DFT results

Li7NbO6 (space group P1) was studied in r2SCAN+rVV10, where its net magnetic moment μ equals 0.0 μ_B/atom.
Within HSE06, SrBi2O6 (strontium bismuth oxide) (space group P-31m) is found to have a net magnetic moment μ of 0.0 μ_B/atom.
Ca2NF (space group I41/amd) was studied in HSE06, where its net magnetic moment μ equals 0.0 μ_B/atom.
Within r²SCAN, Ti2CuN (titanium copper nitride) (space group Cmcm) is found to have a net magnetic moment μ of 0.0 μ_B/atom.
Within r2SCANh, chalcopyrite BeSiAs2 is found to have a net magnetic moment μ of 0.0 μ_B/atom.
MnGe2Se4 (space group R-3m) was studied in r2SCAN+rVV10, where its net magnetic moment μ equals 0.0 μ_B/atom.
Within r²SCAN, Cu2MgSiSe4 (space group Pmn21) is found to have a net magnetic moment μ of 0.0 μ_B/atom.
MoIn31P32 (molybdenum indium phosphide) (space group P-43m) was studied in r2SCAN+rVV10 (remark: the magnetic order is undecided), where its net magnetic moment μ equals 0.0 μ_B/atom.
Sc8As3Se4 (space group C2/m) was studied in r²SCAN, where its net magnetic moment μ equals 0.0 μ_B/atom.
Within r²SCAN, Sc2ZrTe4 (scandium zirconium telluride) (space group C2/m) is found to have a net magnetic moment μ of 0.0 μ_B/atom.
Pb15CdZr16O48 (space group Imm2) was studied in HSE06, where its net magnetic moment μ equals 0.0 μ_B/atom.
Within optB86b-vdW, TiS3 (titanium sulfide) (space group P21/m) is found to have a net magnetic moment μ of 0.0 μ_B/atom.
Ca2GdO3 (space group P-3m1) was studied in HSE06 (remark: the magnetic order is undecided), where its net magnetic moment μ equals 0.0 μ_B/atom.
ScSn2 intermetallic (space group I41/amd) was studied in r²SCAN, where its net magnetic moment μ equals 0.0 μ_B/atom.
CaSmAlO4 (space group I4mm) was studied in r²SCAN (remark: 4f moments left out), where its net magnetic moment μ equals 0.0 μ_B/atom.
CsNdZnSe3 (cesium neodymium zinc selenide) (space group Cmcm) was studied in r²SCAN (remark: 4f moments left out), where its net magnetic moment μ equals 0.0 μ_B/atom.